Task: estimate the HSE06 hybrid DFT result for a Si vacancy with added 3 H near the interface of pseudomorphic Si0.5Ge0.5 on Si(001) (3.4 Å into the Si from interface 1) (remark: one site in one model).
Answer: spin-only total magnetic moment of the supercell, charge state 0 1 μB and maximum on-site spin moment from Hirshfeld partitioning, on Si, charge state 0 0.49 μB

Q: What does HSE06 ΔSCF on r²SCAN+rVV10 geometries give for a C atom (bonded to O and 3 C; one of 4 alike) of intact adsorbed Hf(OtBu)4 on hydroxylated monoclinic HfO₂(-111) surface (2.3 terminal OH/nm², 2.3 bridging OH/nm²) (coverage 0.57 per nm²) (remark: its lab check passed, but had no case like this)?
A: The EB(C 1s) (adsorbate-free surface E_vac = 0, calibrated to one experimental line) is 291.51 eV.

Task: estimate the r²SCAN+rVV10 result for the reaction SH* → S* + H* (decomposition of an adsorbed fragment; the group's H moves to a surface As atom that is bonded to its site) at two bonded surface atoms (Ga-SH and As-H) on otherwise clean (110)-oriented GaAs surface (1.35 nm² cell).
Answer: QTAIM (Bader) charge of the reacting Ga atom at the transition state 0.94 e, QTAIM (Bader) charge of the reacting S atom at the transition state -0.80 e and QTAIM (Bader) charge of the reacting H atom at the transition state -0.01 e

Q: What does HSE06 hybrid DFT give for the magnesium–zirconium complex (Mg_Al–Zr_Al) in wurtzite aluminum nitride (P6₃mc, #186) (in its lowest form at each charge) (remark: its two charges lie on unlike sites or axes; not checked against measurements)?
A: The E(+/0) - E_VBM is 0.23 eV, the d(ET − EV)/dp, +1/0 level is -6 meV/GPa and the ∂(E_CBM − ε(+1/0))/∂P is 50 meV/GPa.

Task: estimate the r²SCAN + defect scattering theory result for Cl substituting for Pt in an off-center position in platinum silicide (PtSi) (#62) (remark: not checked against measurements; the crystal distorts easily, so it may depend on the cell; another form may be the real one).
Answer: Δρ0,avg/c in the dilute limit 62.2 μΩ cm per at.%

Q: What does r²SCAN+rVV10 give for the reaction O(surface) + F2(g) → 2 F(surface) + 1/2 O2(g) on SrTiO₃(001) (tetragonal, SrO-terminated), starting from the bare surface, with 5.0 O per square nanometre exchanged for 2 F apiece (1.21 nm² cell) (remark: not checked against measurements; a rebuilt layer, which a real surface needn't reach)?
A: The mean energy of reaction for building up this coverage from zero is -5.81 eV.

Task: estimate the LAK on r²SCAN geometries result for an In atom (bonded to 5 O; 3.02 Å from the defect) at an O vacancy holding one H (charge +1; as H on metal; the missing O was bonded to 4 Zn; nearest metals Zn at 1.9 Å, Zn at 2.0 Å, Zn at 2.0 Å, Zn at 2.6 Å and In at 3.0 Å) in amorphous In-Zn oxide (In:Zn = 1:5) (remark: such values missed their lab check, which had only other elements; a learned potential made the glass).
Answer: QCC C_Q for In-115 -270 MHz

Task: estimate the r²SCAN molecular dynamics result for the recoil ejection of H from the surface of Si(100)-(2×1), with one OH and one H on each dimer, and every OH on the same side of the row (kick along the outward normal to the H atom, which has 1 H-Si bond to the surface and lies 0.64 Å below the highest atom, 1.18 nm² cell at 0 K, one trajectory after a recoil of 3.692 eV).
Answer: potential energy change ΔV at 2.14 fs along the trajectory 1.08 eV, potential energy change ΔV at 4.92 fs along the trajectory 2.43 eV, potential energy change ΔV at 9.04 fs along the trajectory 3.07 eV and potential energy change ΔV at 14.85 fs along the trajectory 3.34 eV

Task: estimate the r²SCAN+rVV10 on rev-vdW-DF2 geometries result for an ordered monolayer of the phosphonic acid C10H6F17O3P (R-PO(OH)2 → RPO3H* + ½ H2, R = 1H,1H,2H,2H-perfluorodecyl) on bare θ-TaN(0001), ending in Ta (2.69 molecules per nm², 1 per cell) (remark: this kind of calculation missed its lab check; such changes were mostly too negative; a packing that reacted further is lower, so the layer may not last).
Answer: work function change upon coating -2.01 eV

Q: What does PBEsol on r²SCAN geometries give for an Co atom dissolved interstitially in amorphous MgSiO₃ (charge -1, Fermi level at mid-gap, mean over cells' lowest sites) (remark: not checked against measurements; a learned potential made the glass; the glass settled further in some cells)?
A: The dissolution energy relative to bulk Co is 4.42 eV and the solution energy referenced to the isolated Co atom is -1.40 eV.

Q: What does DFT (PBEsol) give for the band of the bend of OH bonded to Si (mixed with the antisymmetric Si-O stretch of OH bonded to Si; the 2nd highest in wavenumber of 3 such; one mode per cell) at the reacting site after the step (O)2Hf(NEtMe)2* + H2O → (O)2Hf(NEtMe)(OH)* + HNEtMe (earlier: Hf(NEtMe)4 binds at O-H and loses NEtMe as HNEtMe, then the grafted group loses NEtMe as HNEtMe to another O-H) on a-SiO₂ (4.1 OH/nm²) (1.5 nm² cell) (remark: not checked against measurements; one small patch, and a learned potential made the glass; the product may have lower forms)?
A: The out-of-plane IR intensity per cell is 8.9 km/mol.

Task: estimate the optB88-vdW//rev-vdW-DF2 result for the reaction MoCp2Cl2* + Zn* → MoCp2Cl* + ZnCl* on Mo(110) precovered with 14.3 Zn per nm² (1.75 nm² cell) (remark: the same calculation in rev-vdW-DF2 missed its lab check on clean surfaces' barriers; the path may rise further; only an estimate, as no saddle converged).
Answer: activation barrier with respect to the separately adsorbed reactants 0.20 eV